Calculated properties

LAK on r2SCAN geometries predicts that α-Ga2O3 (R-3c) with Cl on 2.08% of the O sites (1.3×10²¹ cm⁻³) (periodic array of neutral dopants, at the undoped r2SCAN lattice, no spin-orbit coupling) (remark: not checked against measurements) has a Fermi level above the conduction band edge of 1.248 eV.